MgCr2O4 [Fd-3m], temperature: 600
functional: Boltzmann equation in PET-OMat, on a structure that the potential relaxed and DFT didn't
remark: without scattering by spins
Tr(κL)/3 at 600 K (BTE, ML interatomic potential): 21.46 W/m-K
lattice thermal conductivity (LTC) along the highest-LTC direction, MLFF-based BTE, 600 K: 21.46 W/m-K
MLIP-BTE phonon thermal conductivity at 600 K, minimised over all directions: 21.46 W/m-K
ratio of maximum to minimum directional lattice thermal conductivity at 600 K from the Boltzmann transport equation with a machine learning interatomic potential: 1.00
isotropic average of κl at 600 K in the absence of isotopic disorder (MLFF-based Boltzmann transport calculation): 21.66 W/m-K
aa component of the lattice thermal conductivity tensor at 600 K (phonon Boltzmann equation, ML interatomic potential): 21.46 W/m-K

monoclinic HfTeS [P2/m, no. 10], temperature: 600
functional: Boltzmann equation in PET-MAD, on a structure that the potential relaxed and DFT didn't
remark: without scattering by electrons; metallic, and in good metals electrons carry most of the heat; the lattice part leaves out scattering by electrons, so may be too high
Tr(κL)/3 at 600 K (BTE, ML interatomic potential): 2.14 W/m-K
lattice thermal conductivity (LTC) along the highest-LTC direction, MLFF-based BTE, 600 K: 3.37 W/m-K
MLIP-BTE phonon thermal conductivity at 600 K, minimised over all directions: 0.26 W/m-K
ratio of maximum to minimum directional lattice thermal conductivity at 600 K from the Boltzmann transport equation with a machine learning interatomic potential: 13.21
isotropic average of κl at 600 K in the absence of isotopic disorder (MLFF-based Boltzmann transport calculation): 2.15 W/m-K
aa component of the lattice thermal conductivity tensor at 600 K (phonon Boltzmann equation, ML interatomic potential): 0.27 W/m-K

tetragonal Al2SiO5 [I41/amd, no. 141], temperature: 600
functional: Boltzmann equation in PET-MAD, on a structure that the potential relaxed and DFT didn't
Tr(κL)/3 at 600 K (BTE, ML interatomic potential): 8.40 W/m-K
lattice thermal conductivity (LTC) along the highest-LTC direction, MLFF-based BTE, 600 K: 10.32 W/m-K
MLIP-BTE phonon thermal conductivity at 600 K, minimised over all directions: 4.56 W/m-K
ratio of maximum to minimum directional lattice thermal conductivity at 600 K from the Boltzmann transport equation with a machine learning interatomic potential: 2.26
isotropic average of κl at 600 K in the absence of isotopic disorder (MLFF-based Boltzmann transport calculation): 8.41 W/m-K
mode-averaged relative phonon linewidth ⟨Γ/ω⟩ (MLFF + BTE, 600 K): 4.15 %